formula & symmetry & system & theory & remark & result \\
\hline
aniline adsorbed on AlN(0001), with NH2 on three in four of the top Al atoms and NH3 on the rest & - & coverage 1.00 per nm², intact & HSE06-D3//r2SCAN+rVV10 & not checked against measurements; the slab has an unscreened polarization field & adsorption energy (negative if bound) -0.64 eV \\
a 4-layer stack of MoSi2N4 in AbBcBbA BcCaCcB CaAbAaC AbBcBbA stacking & - & sites lettered from the bottom, anions in capitals & r2SCAN+rVV10 & - & lattice constant (fixed at the lone layer's) 2.891 Å \\
clean (0001) facet of Ru & - & MoO2Cl2 adsorbed on a full inhibitor layer of bis(dimethylamino)dimethylsilane (bound by SiMe2(NMe2)2 → SiC6H17N2* + ½ H2; 1.9 per nm²), 1.57 nm² cell & transition-state theory on r2SCAN+rVV10 & not checked against measurements; it binds more strongly between the inhibitors; the adsorbed precursor is ionized, so this holds only at about one per cell; with estimated vibrations & Arrhenius activation energy of molecular desorption (400 °C) 0.97 eV; log10 of the prefactor of molecular desorption in s⁻¹ (400 °C) 16.4; log10 of the rate constant of molecular desorption in s⁻¹ (250 °C) 7.1; log10 of the rate constant of molecular desorption in s⁻¹ (400 °C) 9.2; log10 of the rate constant of molecular desorption in s⁻¹ (550 °C) 10.5 \\
amorphous Ga$_2$O$_3$ & - & Ga atom (neighbours O at 1.92, 1.97, 1.97, 2.00, 2.01 and 2.12 Å; nearest metal Ga at 2.89 Å; 3.63 Å from the defect) at interstitial H (charge +1; as a hydroxyl; nearest metals Ga at 2.4 Å, Ga at 2.5 Å, Ga at 2.8 Å, Ga at 3.3 Å and Ga at 3.3 Å) & LAK ΔSCF on r2SCAN geometries & not checked against measurements; a learned potential made the glass; includes a lasting rearrangement of the glass; without the cell's charged background, about 0.2 eV higher per unit of positive charge & core-level Ga 2p binding-energy shift (relative to its element's mean in the defect-free film) -0.39 eV \\
(Li, Nb)-codoped w-GaN with Li on 4.17% and Nb on 4.17% of cation sites & - & stress-free, one quasi-random Ga44Li2Nb2N48 cell & r²SCAN & not checked against measurements & static permittivity perpendicular to c (at fixed strain) 10.26; static permittivity along c (at fixed strain) 11.72 \\
ionizing collision of an electron with a free CBrI$_2$ molecule producing CBrI + I⁺ + 2e & - & - & PBE0-D3(BJ)//ωB97X-D3(BJ) & not checked against measurements & thermochemical threshold energy at 0 K 12.39 eV \\
wurtzite AlN with Sc on 8.33% of the cation sites & - & stress-free, one quasi-random Al44Sc4N48 cell & r2SCAN+rVV10 & - & lattice constant a 3.142 Å; lattice constant c 4.987 Å \\
V$_3$B$_2$ & P4/mbm, no. 127 & r2SCAN structure & HSE06 + Boltzmann transport with a constant mean free path & not checked against measurements & transverse orbital magnetoresistance Δρ/ρ (averaged over three axes, with field times mean free path at 100 T nm) 1.3 %; transverse orbital magnetoresistance Δρ/ρ (averaged over three axes, with field times mean free path at 1000 T nm) 29 %; longitudinal orbital magnetoresistance Δρ/ρ (averaged over three axes, with field times mean free path at 100 T nm) 0.33 %; longitudinal orbital magnetoresistance Δρ/ρ (averaged over three axes, with field times mean free path at 1000 T nm) 4.7 % \\
amorphous In$_2$O$_3$ with an amorphous HfO$_2$ overlayer & - & O vacancy with added 2 H (charge +4; 0.3 Å into the amorphous In2O3 from the interface; nearest its centre are O at 1.7 Å, Hf at 1.9 Å and O at 2.0 Å) in a stack & PBEsol on HSE06 geometries & atoms' shifts narrowly missed their lab check; one small model of the interface; includes a wider rearrangement of the stack; atoms move off their sites; the passivant doesn't stay bonded at the defect & initial-state In 3d binding-energy shift caused by the defect (one atom 3.6 Å from the defect's centre) 0.60 eV; initial-state O 1s binding-energy shift caused by the defect (one atom 4.1 Å from the defect's centre) 0.50 eV; initial-state Hf 4f binding-energy shift caused by the defect (one atom 5.0 Å from the defect's centre) 0.21 eV; initial-state Hf 4f binding-energy shift caused by the defect (one atom 5.1 Å from the defect's centre) 0.20 eV; initial-state In 3d binding-energy shift caused by the defect (one atom 5.2 Å from the defect's centre) 0.34 eV; initial-state O 1s binding-energy shift caused by the defect (one atom 5.6 Å from the defect's centre) 0.06 eV \\
(Ca, Ti)-codoped w-GaN with Ca on 25% and Ti on 25% of cation sites & - & stress-free, one quasi-random Ga24Ca12Ti12N48 cell & r²SCAN & not checked against measurements & longitudinal sound speed along c at open circuit 6.81 km/s \\
3C-SiC & F-43m & Ti on C's site, charge +2, Ti relaxed off the site, like an interstitial beside a vacancy, no free-carrier scattering, 1e20 defects/cm³ & PBEsol (partly with r2SCAN force constants) + T-matrix and Boltzmann transport & the same calculation in r2SCAN missed its lab check on dopants that give free carriers; from a small supercell, whose images affect the defect strongly & mean phonon-defect scattering rate from the mass change alone (2 THz) 0.13 ns⁻¹; mean phonon-defect scattering rate from the mass change alone (3 THz) 0.82 ns⁻¹; mean phonon-defect scattering rate from the mass change alone (4 THz) 3.4 ns⁻¹; mean phonon-defect scattering rate from the mass change alone (6 THz) 42 ns⁻¹; mean phonon-defect scattering rate from the mass change alone (8 THz) 84 ns⁻¹; mean phonon-defect scattering rate from the mass change alone (12 THz) 38 ns⁻¹ \\
amorphous SiO$_2$ with 4.1 OH per 100 Å² of surface & - & bis(ethylbenzene)molybdenum adsorbed on a full inhibitor layer of trimethoxy(propyl)silane (bound by Si(nPr)(OMe)3 + H* → SiC5H13O2* + CH4O; 2.8 per nm²), 1.45 nm² cell & transition-state theory on HSE06-D3(BJ)//r2SCAN+rVV10 & not checked against measurements; one patch of a glass that a learned potential made; the slab has a lower form; with estimated vibrations & Arrhenius activation energy of molecular desorption (250 °C) 0.61 eV; log10 of the rate constant of molecular desorption in s⁻¹ (150 °C) 11.1; log10 of the rate constant of molecular desorption in s⁻¹ (250 °C) 12.6 \\
intermediate in the aqueous cleavage of the Si-Cl bond of Si(SiH3)3-Cl (a cluster model of silicon after a halogen's etch) by water (helped by NH3) & - & 3 further explicit waters, etchant at 1 mol/L, associative path; at this point: adduct & B3LYP-D4/C-PCM & - & Si-Cl distance (bond to the leaving group) 2.611 Å; Si-O distance (new bond) 1.875 Å; angle between the new bond and the bond to the leaving group 178 degrees \\
(Ca, Ge)-codoped w-AlN with Ca on 8.33% and Ge on 8.33% of cation sites & - & stress-free, one quasi-random Al40Ca4Ge4N48 cell, single domain & LDA & not checked against measurements & elastic constant C11 342 GPa; elastic constant C12 134 GPa; elastic constant C13 114 GPa; elastic constant C33 321 GPa; elastic constant C44 97 GPa \\
amorphous In-Ga-Zn-O (In:Ga:Zn = 3:1:2) & - & In atom (bonded to 5 O; 2.83 Å from the defect) at interstitial H (charge -1; as a hydroxyl; nearest metals In at 2.7 Å, In at 2.8 Å, In at 2.8 Å, Ga at 2.9 Å and Zn at 3.3 Å) & r²SCAN & not checked against measurements; a learned potential made the glass; it may ionize in a larger cell; metals trap two of the electrons, and in HSE06 such forms are almost never as stable as charge +1; without the cell's charged background, about 0.2 eV higher per unit of positive charge; with the core hole its sign may differ & initial-state In 1s binding-energy shift (relative to its element's mean in the defect-free film) 0.45 eV; initial-state In 1s binding-energy shift (relative to the same atom without the defect) 0.34 eV \\
Al$_3$Ni & Pnma, no. 62 & Ni on the Al site ($\mathrm{Ni_{Al}}$), site of multiplicity 4 and symmetry .m. & PBEsol + dilute-defect thermodynamics with r2SCAN vibrations & not checked against measurements & log10 of the equilibrium concentration per lattice site at 400 °C (stoichiometric crystal) -10.6; log10 of the equilibrium concentration per lattice site at 400 °C (0.2 at.% excess Al) -16.8; log10 of the equilibrium concentration per lattice site at 400 °C (0.2 at.% excess Ni) -6.0 \\